First-principles data

Formula; Space group; Case; Functional; Remark; Result
Si–H bond scission by F⁻(aq) in the silicon model cluster SiH(SiH3)F–H; -; 3 additional explicit H₂O, etchant at 1 mol L⁻¹, associative reaction path; ωB97M-V/C-PCM//B3LYP-D4; "this method missed its lab check; no saddle was found, so a constrained structure stands in for it"; ΔG of TS1 for Si-F bond formation at 25 °C with respect to the separate reactants 35.2 kJ mol⁻¹
HfSiO4; I41/amd; Zn on Hf's site, net spin 1 μB at charge +1 and 0 μB at charge 0; HISS; "the same atoms are lower as another defect; from an extrapolated curve; such barriers missed their lab check, and real ones can be far lower"; "classical barrier to hole trapping by the defect in charge state 0, from configuration-coordinate curves 0.04 eV; non-radiative hole-capture barrier by Marcus theory, starting from charge state 0 0.04 eV"
reaction Ti(N(CH3)2)3(Cp)* → Ti(cyclo[CCHCHCHCH])(N(CH3)2)3* + H* on Si-terminated C54-TiSi2(111) precovered with 3.3 N(CH3)2 per nm²; -; slab cell with a surface area of 1.82 nm²; RPBE//rev-vdW-DF2; "the barrier may be far too high, as the top wasn't joined to the reactant; no saddle, as the path falls straight to the products"; peak energy of the proposed reaction pathway with respect to the gaseous reactant 2.93 eV
interstitial Ir in amorphous Al2SiO5; -; in charge state +1, mean value across supercells; HSE06 on r2SCAN geometries; "not checked against measurements; a learned potential made the glass; a saddle is unconfirmed"; diffusion barrier for 10 Å of travel starting at the global-minimum site 2.56 eV
non-crystalline Ga2O3; -; "O atom (bonded to 3 Ga; 3.91 Å from the defect) at interstitial H (charge -1; as a hydroxyl; nearest metals Ga at 2.4 Å, Ga at 2.5 Å, Ga at 2.8 Å, Ga at 3.0 Å and Ga at 3.0 Å)"; HSE06 on r2SCAN geometries; "such values missed their lab check; a learned potential made the glass; metals trap two of the electrons; includes a lasting rearrangement of the glass"; ¹⁷O quadrupolar coupling constant C_Q 6.26 MHz
2H-AlN; -; (Mg_{Al}–V_{Al}) defect complex, net spin moment: 2 μB for charge -2, 1 μB for charge -3; r2SCAN; the pair isn't bound at some charges; "total mass-weighted distortion ΔQ (-2/-3) 1.07 amu^½ Å; max. atomic displacement, -2/-3 0.12 Å"
Si(110), with one H on each top Si atom; -; "etch step (*Si)(*SiH)Si(OH)2 + H2O(g) + H2O(g) → (*SiH)Si(OH)3 + *SiH + H2O(g) (H2O breaking the Si-Si back bond, with a second H2O as the proton's relay; once the site has reacted with 1 H2O), 1.25 nm² cell"; HSE06-D3(BJ)//r2SCAN+rVV10; its k-points omit Γ, so the gap may be too wide; "calculated initial thin-slab band gap including surface states 2.48 eV; energy of the highest occupied state of the initial slab, referenced to vacuum -5.43 eV; E_LUMO − E_vac of the slab before reaction -2.95 eV; calculated electronic gap of the thin product slab (surface states included, no gas-phase products present) 2.55 eV; highest occupied energy level of the slab relative to vacuum after the reaction step and removal of any gaseous product -5.41 eV; bottom of the slab's unoccupied states relative to vacuum at the end of the step, with any evolved gas removed -2.86 eV"
pristine Ta(110); -; "Ru atom (in C5H5Ru; bonded to 5 C, and to 4 Ta of the surface) of the adsorbed product of the step RuCp2 → Ru(C5H5)* + C5H5*, adsorbate coverage of 0.81 per nm²"; PBEsol ΔSCF on r2SCAN+rVV10 geometries; "its lab check passed, but had no case like this; its calibration, in a metal, may not carry over; the product may have lower forms; less sure for a transition metal in a compound"; Ru 3d5/2 binding energy (referenced to the Fermi level, calibrated to one measured line) 279.48 eV